DFT results

Calculations on La2 Pd1 Pt1 Si2 [Pc, No. 7] with MACE-MPA-0 (machine-learned potential) yield an incompressibility of 81 GPa. With WC, we obtain for the (010) surface of Al4 Au1 Pd1 Y2 [Amm2, No. 38] (6.5 Å thick film) a DOS near E$_{F}$ (about ±0.2 eV) of 0.760 states/eV per atom. Calculations on a neutral Au-on-Pt antisite in Ca2PtAu [Fm-3m] (32-atom cell, from the pure elements) with HSE (remark: doubtful: it includes the strain energy of another functional's geometry) yield a defect formation enthalpy ΔH$_{f}$ of 0.50 eV. Calculations on Ni5Si [Cmmm] with PET-OMat-S (machine-learned potential) yield a volume per atom of 10.7 Å³/atom. Calculations on the (100) surface of Co1 Sc2 Si2 [P4/mbm, No. 127] (9.1 Å thick film) with r²SCAN yield a DOS near E$_{F}$ (about ±0.2 eV) of 0.717 states/eV per atom. Calculations on La6Ni4N6SbP3 [Amm2] with r²SCAN yield a ΔH$_{f}$ of -1.24 eV per atom. With r²SCAN, we obtain for neutral yttrium on the nickel site ($\mathrm{Y_{Ni}}$) in Ge1 Ni2 P1 Y1 [I4mm, No. 107] (25 atoms per supercell) a mean outward relaxation of the nearest neighbours around the defect of 0.267 angstrom and a maximum host-atom displacement of 0.362 angstrom. With GGA-PBEsol, we obtain for the (010) surface of Pb3 Se1 Te2 [Pmmn, No. 59] (12.7 Å thick film) a valence band maximum below the vacuum level of 4.51 eV. With GGA-PBEsol, we obtain for the (101) surface of Au1 Fe2 Zr3 [P4/mmm, No. 123] (5.9 Å thick film) a work function of 4.01 eV. With sX-LDA, we obtain for the (010) surface of Al1 As3 B1 Ga1 [Cm, No. 8] (3.8 Å thick film) a theoretical lowest direct band-gap energy E$_{dir}$ of 2.214 eV. With PET-OMat-S (machine-learned potential), we obtain for the (010) surface of Ge2 Sc7 Te2 [Imm2, No. 44] (20.6 Å thick film) a surface formation energy of 1.34 J/m^2. With HSE, we obtain for a neutral arsenic vacancy ($\mathrm{V_{As}}$) (site 1 of 4) in Al3 As4 In4 Sb3 [R3m, No. 160] (vs. pure elements, 42 atoms/cell) (remark: doubtful: it includes the strain energy of another functional's geometry) a defect formation enthalpy ΔH$_{f}$ of 2.81 eV.